formula & space group & functional & result \\
\hline
In5Ir & I4/mcm & DFT-r2SCAN & unscreened plasma energy of free electrons 3.43 eV; least unscreened plasma energy over polarisations 3.14 eV; lowest plasmon 12.65 eV; sunlight absorbed by an opaque piece 41 %; daylight through a 10 nm film 12 %; width of hyperbolic range 0.00 eV \\
Zn5Cu6Mg & Cmmm & DFT-r2SCAN & unscreened plasma energy of free electrons 8.31 eV; least unscreened plasma energy over polarisations 7.93 eV; lowest plasmon 2.44 eV; width of clear window above plasmon 0.00 eV; plasmonic quality −ε1/ε2 at 633 nm 7.2; sunlight absorbed by an opaque piece 18 % \\
IrPd3Ge2 & Ibam & DFT-r2SCAN & unscreened plasma energy of free electrons 3.99 eV; least unscreened plasma energy over polarisations 3.87 eV; lowest plasmon 16.98 eV; sunlight absorbed by an opaque piece 49 %; daylight through a 10 nm film 20 %; width of hyperbolic range 0.00 eV \\
Ru2MgBaGe2 & P4mm & DFT-r2SCAN & unscreened plasma energy of free electrons 2.08 eV; least unscreened plasma energy over polarisations 1.82 eV; lowest plasmon 13.15 eV; sunlight absorbed by an opaque piece 55 %; daylight through a 10 nm film 31 %; width of hyperbolic range 0.00 eV \\
Co2AlGe & P4/mmm & DFT-r2SCAN & unscreened plasma energy of free electrons 5.64 eV; least unscreened plasma energy over polarisations 5.16 eV; lowest plasmon 20.64 eV; sunlight absorbed by an opaque piece 49 %; daylight through a 10 nm film 32 %; width of hyperbolic range 0.00 eV \\
Hf2Co & C2/m & DFT-r2SCAN & unscreened plasma energy of free electrons 3.12 eV; least unscreened plasma energy over polarisations 2.31 eV; lowest plasmon 16.87 eV; sunlight absorbed by an opaque piece 41 %; daylight through a 10 nm film 19 %; width of hyperbolic range 0.00 eV \\
Ag4PtPd3 & Immm & DFT-r2SCAN & unscreened plasma energy of free electrons 6.44 eV; least unscreened plasma energy over polarisations 5.70 eV; plasmonic quality −ε1/ε2 at 633 nm 0.60; sunlight absorbed by an opaque piece 32 %; daylight through a 10 nm film 32 %; width of hyperbolic range 0.00 eV \\
PdNi3La2Si4 & P-4m2 & DFT-r2SCAN & unscreened plasma energy of free electrons 4.31 eV; least unscreened plasma energy over polarisations 3.02 eV; lowest plasmon 15.31 eV; sunlight absorbed by an opaque piece 44 %; daylight through a 10 nm film 32 %; width of hyperbolic range 0.00 eV \\
CeTl2Sn & P4/mmm & DFT-r2SCAN & unscreened plasma energy of free electrons 4.94 eV; least unscreened plasma energy over polarisations 4.69 eV; lowest plasmon 11.45 eV; plasmonic quality −ε1/ε2 at 633 nm 0.70; sunlight absorbed by an opaque piece 29 %; daylight through a 10 nm film 22 % \\
Cu7Si & Fm-3m & DFT-r2SCAN & unscreened plasma energy of free electrons 6.15 eV; plasmonic quality −ε1/ε2 at 633 nm 0.96; sunlight absorbed by an opaque piece 24 %; daylight through a 10 nm film 29 %; mean interband ε2 from 800 to 2500 nm 51 \\
GaPt4Nb9 & I4/mcm & DFT-r2SCAN & unscreened plasma energy of free electrons 2.09 eV; least unscreened plasma energy over polarisations 1.83 eV; lowest plasmon 15.77 eV; plasmonic quality −ε1/ε2 at 633 nm 0.13; sunlight absorbed by an opaque piece 36 %; daylight through a 10 nm film 15 % \\
FeMn & Imma & DFT-r2SCAN & unscreened plasma energy of free electrons 3.65 eV; least unscreened plasma energy over polarisations 2.06 eV; lowest plasmon 15.63 eV; plasmonic quality −ε1/ε2 at 633 nm 0.17; sunlight absorbed by an opaque piece 41 %; daylight through a 10 nm film 21 % \\
ZnCa2 & I4/mmm & DFT-r2SCAN & unscreened plasma energy of free electrons 4.68 eV; least unscreened plasma energy over polarisations 4.63 eV; lowest plasmon 9.71 eV; plasmonic quality −ε1/ε2 at 633 nm 1.9; sunlight absorbed by an opaque piece 29 %; daylight through a 10 nm film 58 % \\
MgSc8C5 & C2/m & DFT-r2SCAN & unscreened plasma energy of free electrons 1.37 eV; least unscreened plasma energy over polarisations 0.79 eV; lowest plasmon 12.29 eV; sunlight absorbed by an opaque piece 58 %; daylight through a 10 nm film 38 %; width of hyperbolic range 0.00 eV \\
Cu4Bi5S10 & C2/m & DFT-r2SCAN & unscreened plasma energy of free electrons 1.35 eV; least unscreened plasma energy over polarisations 0.47 eV; lowest plasmon 18.77 eV; sunlight absorbed by an opaque piece 64 %; daylight through a 10 nm film 35 %; width of hyperbolic range 0.17 eV \\
Zn9Au2Sc3 & Immm & DFT-r2SCAN & unscreened plasma energy of free electrons 4.50 eV; least unscreened plasma energy over polarisations 3.86 eV; lowest plasmon 12.67 eV; plasmonic quality −ε1/ε2 at 633 nm 0.83; sunlight absorbed by an opaque piece 33 %; daylight through a 10 nm film 34 % \\
InNi2La2 & P4/mbm & DFT-r2SCAN & unscreened plasma energy of free electrons 3.61 eV; least unscreened plasma energy over polarisations 3.34 eV; lowest plasmon 12.28 eV; plasmonic quality −ε1/ε2 at 633 nm 0.14; sunlight absorbed by an opaque piece 39 %; daylight through a 10 nm film 24 % \\
CuAl5 & P4/mmm & DFT-r2SCAN & unscreened plasma energy of free electrons 9.88 eV; least unscreened plasma energy over polarisations 8.89 eV; lowest plasmon 16.26 eV; plasmonic quality −ε1/ε2 at 633 nm 0.79; sunlight absorbed by an opaque piece 13 %; daylight through a 10 nm film 8 % \\
In2CoSc6 & P-62m & DFT-r2SCAN & unscreened plasma energy of free electrons 2.63 eV; least unscreened plasma energy over polarisations 1.60 eV; lowest plasmon 13.14 eV; plasmonic quality −ε1/ε2 at 633 nm 0.01; sunlight absorbed by an opaque piece 49 %; daylight through a 10 nm film 34 % \\
Al2AuPt2 & P4/mbm & DFT-r2SCAN & unscreened plasma energy of free electrons 5.47 eV; least unscreened plasma energy over polarisations 4.83 eV; lowest plasmon 17.41 eV; sunlight absorbed by an opaque piece 41 %; daylight through a 10 nm film 22 %; width of hyperbolic range 0.00 eV \\
Y3Ca2Te6 & C2/m & r2SCAN+rVV10 & unscreened plasma energy of free electrons 2.66 eV; least unscreened plasma energy over polarisations 2.37 eV; lowest plasmon 1.01 eV; interband onset 2.40 eV; width of clear window above plasmon 1.39 eV; sunlight absorbed by an opaque piece 73 % \\
Ir2CoTa & P4/mmm & DFT-r2SCAN & unscreened plasma energy of free electrons 4.16 eV; least unscreened plasma energy over polarisations 3.94 eV; lowest plasmon 15.69 eV; sunlight absorbed by an opaque piece 42 %; daylight through a 10 nm film 14 %; width of hyperbolic range 0.00 eV \\
AlPdCu2 & F-43m & DFT-r2SCAN & unscreened plasma energy of free electrons 8.80 eV; lowest plasmon 15.33 eV; plasmonic quality −ε1/ε2 at 633 nm 4.0; sunlight absorbed by an opaque piece 19 %; daylight through a 10 nm film 53 %; mean interband ε2 from 800 to 2500 nm 1.9 \\
Tb2B2C3 & Cmmm & DFT-r2SCAN & unscreened plasma energy of free electrons 3.47 eV; least unscreened plasma energy over polarisations 3.25 eV; lowest plasmon 15.64 eV; sunlight absorbed by an opaque piece 51 %; daylight through a 10 nm film 28 %; width of hyperbolic range 0.00 eV \\